Simulation summary

We ran PBEsol on Si: silicon with 5 H added, structure 99509b and found that its energy referenced to the starting point is -1.11 eV.